We ran r²SCAN+D3(BJ) on C6H4S4 in P-1, no. 2 (at 4 GPa) and found that its lowest optical phonon frequency at Γ (imaginary shown as negative) is 37.98 cm-1.
When Nb2V3N5 in P-6m2, no. 187 is calculated with r²SCAN, the electronic density of states near the Fermi level (within about 0.2 eV) is 0.124 states/eV per atom.
We ran r²SCAN on Sr2Rh2Ru in Immm (remark: doubtful: it includes the strain energy of another functional's geometry) and found that its formation energy is -0.09 eV atom⁻¹.
When CSi7 in P-4m2, no. 115 (+3% uniaxial strain along [110]) is calculated with GFN1-xTB (tight binding), the atomic volume is 19.0 Å³/atom.
We ran BLYP on IrAu5 in C2/m, no. 12 and found that its electronic density of states near the Fermi level (within about 0.2 eV) is 0.590 states/eV per atom, its spin polarization around the Fermi energy is -8.34 % and its highest spin moment of any atom is 0.372 μB.
We ran optPBE-vdW on SrMnIrAs2 in F222 and found that its atomic volume is 20.4 Å³/atom.
We ran GW (G₀W₀@PBE) on SbF3 in Fm-3m and found that its calculated Eg^dir is 4.838 eV.
When Ag2CoSnS4 in I-4, no. 82 (-0.5% biaxial strain in the (001) plane) is calculated with AK13, the calculated Eg is 1.37 eV.